Crystal; Symmetry; Case; Functional; Result
VMnKF6; P312; (11-20)-oriented surface, 5.5 Å slab; PBEsol+DMFT; "max. long-lived d moment (PM state) 4.908 μ_B; maximum instantaneous local moment of a d shell 4.917 μ_B"
TiVO4; P-1; -; PBEsol+DMFT; "max. long-lived d moment (PM state) 0.973 μ_B; maximum instantaneous local moment of a d shell 1.581 μ_B"
RuKO3; R-3m; -; PBEsol+DMFT; "max. long-lived d moment (PM state) 0.276 μ_B; maximum instantaneous local moment of a d shell 1.615 μ_B"
VNb3N5; Cm; -; PBEsol+DMFT; "max. long-lived d moment (PM state) 0.589 μ_B; maximum instantaneous local moment of a d shell 1.797 μ_B; quasiparticle mass enhancement 1.536"